ZnInGa2 (space group No. 11) was studied in r2SCAN, where its In quadrupolar coupling magnitude equals 131 MHz, its highest-frequency In NQR line equals 20.7 MHz, its EFG V_zz (Ga) equals 2.01 ×10²¹ V/m², its Ga-site field-gradient asymmetry parameter equals 0.14, its Ga quadrupolar coupling magnitude equals 8.32 MHz and its highest-frequency Ga NQR line equals 4.17 MHz.
HgZn(SCN)4 (space group No. 82) was studied in r2SCAN, where its S quadrupolar coupling magnitude equals 33.0 MHz and its highest-frequency S NQR line equals 17.9 MHz.
Mg3Al2Si3O12 (space group Ia-3d) was studied in r2SCAN, where its O quadrupolar coupling magnitude equals 3.49 MHz and its highest-frequency O NQR line equals 1.02 MHz.
Within r2SCAN, Ca2Ni2Ag (space group No. 71) is found to have a Ni quadrupolar coupling magnitude of 7.38 MHz, a highest-frequency Ni NQR line of 3.69 MHz, an EFG V_zz (Ag) of 9.20 ×10²¹ V/m² and an Ag-site field-gradient asymmetry parameter of 0.91.
Within r2SCAN+rVV10, K2Sc2ZrS6 (space group No. 12) is found to have a Sc quadrupolar coupling magnitude of 0.740 MHz, a highest-frequency Sc NQR line of 0.152 MHz, an EFG V_zz (Zr) of 0.67 ×10²¹ V/m², a Zr-site field-gradient asymmetry parameter of 0.93, a Zr quadrupolar coupling magnitude of 2.84 MHz and a highest-frequency Zr NQR line of 0.758 MHz.
Within r2SCAN+rVV10, SrLaAuTe3 (space group No. 62) is found to have a La quadrupolar coupling magnitude of 17.2 MHz and a highest-frequency La NQR line of 3.48 MHz.
Within r2SCAN+rVV10, NiMn2Te2 (space group No. 72) is found to have a Mn quadrupolar coupling magnitude of 32.3 MHz, a highest-frequency Mn NQR line of 8.94 MHz, an EFG V_zz (Te) of 10.4 ×10²¹ V/m² and a Te-site field-gradient asymmetry parameter of 0.37.
Ca2PtScO6 (space group P21/c) was studied in r2SCAN, where its Sc quadrupolar coupling magnitude equals 3.65 MHz and its highest-frequency Sc NQR line equals 0.731 MHz.
Ti3Pd2In2 (space group No. 166) was studied in r2SCAN, where its In quadrupolar coupling magnitude equals 200 MHz and its highest-frequency In NQR line equals 33.4 MHz.
CsPdS (space group C2/m) was studied in r2SCAN+rVV10, where its S quadrupolar coupling magnitude equals 21.0 MHz and its highest-frequency S NQR line equals 10.5 MHz.
TaI2Br2 (space group No. 71) was studied in r2SCAN+rVV10, where its Br quadrupolar coupling magnitude equals 104 MHz and its highest-frequency Br NQR line equals 52.5 MHz.
Within r2SCAN, SrSc2MgAu4 (space group No. 166) is found to have a Sc quadrupolar coupling magnitude of 19.4 MHz, a highest-frequency Sc NQR line of 4.15 MHz, an EFG V_zz (Mg) of 0.23 ×10²¹ V/m², a Mg-site field-gradient asymmetry parameter of 0.00, a Mg quadrupolar coupling magnitude of 1.10 MHz and a highest-frequency Mg NQR line of 0.329 MHz.
Within r2SCAN, AuScS2 (space group No. 15) is found to have a S quadrupolar coupling magnitude of 12.2 MHz and a highest-frequency S NQR line of 6.09 MHz.
Within r2SCAN, CuAlGeSe4 (space group No. 82) is found to have an Al quadrupolar coupling magnitude of 0.442 MHz, a highest-frequency Al NQR line of 0.132 MHz, an EFG V_zz (Ge) of -0.31 ×10²¹ V/m², a Ge-site field-gradient asymmetry parameter of 0.00, a Ge quadrupolar coupling magnitude of 1.47 MHz and a highest-frequency Ge NQR line of 0.244 MHz.
Within r2SCAN+rVV10, MgInAs (space group No. 166) is found to have an In quadrupolar coupling magnitude of 57.6 MHz, a highest-frequency In NQR line of 9.60 MHz, an EFG V_zz (As) of 3.75 ×10²¹ V/m², an As-site field-gradient asymmetry parameter of 0.00, an As quadrupolar coupling magnitude of 28.2 MHz and a highest-frequency As NQR line of 14.1 MHz.
CrN2Se2 (space group No. 12) was studied in r2SCAN+rVV10, where its N quadrupolar coupling magnitude equals 5.68 MHz, its highest-frequency N NQR line equals 4.27 MHz, its EFG V_zz (Se) equals -17.8 ×10²¹ V/m² and its Se-site field-gradient asymmetry parameter equals 0.20.
Within r2SCAN, Mg2PdAl3 (space group No. 166) is found to have an Al quadrupolar coupling magnitude of 4.36 MHz and a highest-frequency Al NQR line of 1.18 MHz.
Rb2BaMgF6 (space group P21/c) was studied in r2SCAN, where its Ba quadrupolar coupling magnitude equals 14.4 MHz, its highest-frequency Ba NQR line equals 7.84 MHz, its EFG V_zz (Mg) equals 0.065 ×10²¹ V/m², its Mg-site field-gradient asymmetry parameter equals 0.86, its Mg quadrupolar coupling magnitude equals 0.311 MHz and its highest-frequency Mg NQR line equals 0.084 MHz.
Within r2SCAN+rVV10, Hg(NH2)Cl (space group No. 51) is found to have a H quadrupolar coupling magnitude of 0.214 MHz, a highest-frequency H NQR line of 0.163 MHz, an EFG V_zz (Cl) of 1.22 ×10²¹ V/m², a Cl-site field-gradient asymmetry parameter of 0.10, a Cl quadrupolar coupling magnitude of 2.41 MHz and a highest-frequency Cl NQR line of 1.21 MHz.
Within r2SCAN+rVV10, C32H36Al2Cl2CrN2S2 (space group No. 2) is found to have a Cl quadrupolar coupling magnitude of 16.2 MHz and a highest-frequency Cl NQR line of 8.16 MHz.
Within r2SCAN+rVV10, SrPdBi3 (space group Pmn21) is found to have a Pd quadrupolar coupling magnitude of 36.7 MHz and a highest-frequency Pd NQR line of 10.7 MHz.
Sr2MnRh4Sn3 (space group No. 115) was studied in r2SCAN, where its Mn quadrupolar coupling magnitude equals 18.7 MHz and its highest-frequency Mn NQR line equals 5.62 MHz.
Within r2SCAN, TaAs (space group No. 109) is found to have an As quadrupolar coupling magnitude of 14.5 MHz and a highest-frequency As NQR line of 7.26 MHz.
Nb2Co2Pd (space group P4/mbm) was studied in r2SCAN, where its Co quadrupolar coupling magnitude equals 69.7 MHz, its highest-frequency Co NQR line equals 14.9 MHz, its EFG V_zz (Pd) equals 4.40 ×10²¹ V/m², its Pd-site field-gradient asymmetry parameter equals 0.00, its Pd quadrupolar coupling magnitude equals 70.3 MHz and its highest-frequency Pd NQR line equals 21.1 MHz.